Calculated properties

Q: What does MACE-MPA-0 (machine-learned potential) give for zircon-type ytterbium arsenate (-3% axial strain in the [001] direction)?
A: The strain energy is 6.500 meV atom⁻¹ and the axial stress under uniaxial loading (tensile positive) is -4.825 GPa.